Formula	Space group	Case	Functional	Result
Zr2PdLi3Al2	P3m1	-	r2SCAN	average DOS within approximately ±0.2 eV of the Fermi level 0.573 states/eV per atom
PuSe	Pm$\bar{3}$m, cubic	-	BLYP	average DOS within approximately ±0.2 eV of the Fermi level 1.454 states/eV per atom; Fermi velocity averaged over the Fermi surface 1.291 10⁵ m/s; spin polarization around the Fermi energy 93.19 %; G$_H$ 24.46 GPa; modulus of elasticity (Hill average) 64.29 GPa; C$_{11}$ 103.7 GPa
UAl2	Fd-3m	+2.4% uniaxial strain along [001]	BEEF-vdW	average DOS within approximately ±0.2 eV of the Fermi level 1.815 states/eV per atom; spin polarization around the Fermi energy 61.96 %; largest on-site spin moment 2.557 μB; elastic strain energy 5.805 meV/atom; uniaxial tensile stress (negative in compression) 3.925 GPa
RhGe	F$\bar{4}$3m, cubic	-	r2SCAN+rVV10	average DOS within approximately ±0.2 eV of the Fermi level 0.371 states/eV per atom; Fermi velocity averaged over the Fermi surface 8.831 10⁵ m/s
SrMg2Hg2	I4/mmm	-	HSE06	average DOS within approximately ±0.2 eV of the Fermi level 0.489 states/eV per atom
TiRu$_2$RhAl$_2$	P4mm, tetragonal	-	r2SCAN+rVV10	average DOS within approximately ±0.2 eV of the Fermi level 0.314 states/eV per atom
Ta2GaSe2	R-3m	-	r2SCAN-L	average DOS within approximately ±0.2 eV of the Fermi level 0.452 states/eV per atom
Cr3Si-type Nb$_3$Si	-	-	AM05	average DOS within approximately ±0.2 eV of the Fermi level 1.349 states/eV per atom